Simulation summary

Within DSH, a neutral F interstitial in alpha-cristobalite BeF2 (space group P41212) (48-atom cell) is found to have a calculated width of the largest electronic gap close to EF of 7.373 eV, a calculated HOMO-LUMO energy gap ΔEHL of 5.411 eV, a cell spin magnetic moment of 1 Bohr magnetons and a maximum atom-resolved spin moment of 0.845 Bohr magnetons. The (010) surface of Mg2Y3Au3Zn (space group Amm2) (13.0 Å film) was studied in HSE06 hybrid DFT, where its work function Φ equals 3.36 eV. Within r2SCAN meta-GGA, the (11-20) face of hexagonal Fe (elemental iron) (space group P6/mmm) (slab thickness = 5.7 Å) is found to have a magnetization M of 2.87 μB per atom. the monoclinic Mo4V(100) surface (space group C2/m) (slab thickness = 12.6 Å) was studied in r2SCAN meta-GGA, where its mean distance to the closest neighbouring atom equals 2.566 Å, its film thickness t from the outermost nuclear positions equals 11.01 Å and its shortest interatomic distance equals 2.434 Å. Within DFT (PBEsol), monoclinic Y4CTe2 (space group C2/m) is found to have a lowest Γ-point phonon frequency excluding acoustic modes (imaginary reported as negative) of 69.57 cm⁻¹. Within HSE06 hybrid DFT, orthorhombic Bi2Sr2O7 (space group Imma) is found to have a cell parameter a of 7.774 Å, a unit-cell parameter b of 10.78 Å and a lattice parameter c of 7.871 Å. orthorhombic GaAl2PAs2 (space group Imm2) was studied in r2SCAN meta-GGA, where its volume per atom equals 22.0 Å³/atom. Within DFT (PBEsol), tetragonal ordered Cu2Si0.25Ge0.75 (space group I4mm) is found to have a density of electronic states g(E) within roughly 0.4 eV on either side of the Fermi level of 0.330 states/eV per atom and an energy of mixing ΔE_mix (reference states: Cu2Ge and Cu2Si, both in space group P4/nmm) of 3.566 meV per atom. Within DFT (PBEsol), rock-salt gadolinium monobismuthide (remark: doubtful) is found to have an average Fermi velocity of 3.842 10⁵ m/s. Within SCAN+rVV10, tetragonal IrY2Si2 (space group P4/mbm) is found to have a calculated band-gap energy of 0.00 eV. Within DFT (PBEsol), the monoclinic InSc2Y3N6(100) surface (space group C2/m) (slab thickness = 10.0 Å) is found to have an electron affinity χ of 2.48 eV. A Zn dopant on a Zr site in rock-salt zirconium(IV) carbide (space group Fm-3m) (on 1 of 16 sublattice sites) was studied in DFT (PBEsol), where its density of electronic states g(E) within roughly 0.4 eV on either side of the Fermi level equals 0.253 states/eV per atom.